Computed values

When a 6-atom Co cluster on bare TiN(111), ending in Ti (lowest form found, unreacted with the surface) is calculated with r²SCAN+rVV10 (remark: this method missed its lab check; the slab's magnetism may be an artefact; a cluster changed between flat and heaped in this method; the reference is hcp Co, though this method puts fcc lower), the formation energy per atom with respect to bulk metal is 0.31 eV.

When W cluster with 2 atoms on a free-standing MoS$_{2}$ single layer containing V_S at one in 16 top S sites (lowest form found, unreacted with the surface) is calculated with DFT (PBEsol) (remark: the same calculation in r2SCAN+rVV10 missed its lab check; rests on an intact structure that is metastable against reacting with the surface; the flat form isn't level), the formation energy per atom with respect to bulk metal is 3.32 eV and the average energy per atom needed to remove all atoms of the cluster from the surface to vacuum as free atoms is 5.82 eV.